La3Pd4Ga4 in Immm / PBEsol / mean density of states in a window of roughly ±0.4 eV centred on E_F 0.750 states/eV per atom / shear modulus (VRH average) 21.43 GPa / Young's modulus (Voigt–Reuss–Hill average) 59.56 GPa / ν_VRH 0.390 / polycrystalline longitudinal sound velocity 3.813 km s⁻¹ / transverse sound velocity v_t of the polycrystalline aggregate 1.621 km s⁻¹
Au5Ag2Zn5 in C2/m / HSE06 / mean density of states in a window of roughly ±0.4 eV centred on E_F 0.249 states/eV per atom